Computed values

crystal & symmetry & method & net magnetic moment [μB/atom] & experiment \\
\hline
CFe$_{2}$ & I4/mcm & WC & 1.2 & CFe2 (ε): saturation moment per atom = 1.15 μB \\